tetragonal Ti$_4$NbCo$_5$ [P4/mmm, no. 123] by r2SCAN → D(E) averaged from about 0.2 eV below to about 0.2 eV above E$_F$ 0.574 states/eV per atom, spin polarization near the Fermi level 62.75 %, maximum spin magnetic moment on a single atom 1.562 μB
cubic VCr$_2$ [Fd$\bar{3}$m, no. 227] by HISS → D(E) averaged from about 0.2 eV below to about 0.2 eV above E$_F$ 0.575 states/eV per atom
orthorhombic Nb$_3$MoCo$_2$ [Fmm2, no. 42] by HSE06 → D(E) averaged from about 0.2 eV below to about 0.2 eV above E$_F$ 0.630 states/eV per atom
monoclinic CuAuAg$_4$ [C2/m, no. 12] by PBEsol → D(E) averaged from about 0.2 eV below to about 0.2 eV above E$_F$ 0.271 states/eV per atom, shear modulus (VRH average) 32.35 GPa, polycrystalline Young's modulus (Hill) 89.82 GPa, Poisson's ratio (Hill) 0.388, polycrystalline longitudinal sound velocity 3.834 km s⁻¹, shear sound speed (polycrystalline) 1.639 km s⁻¹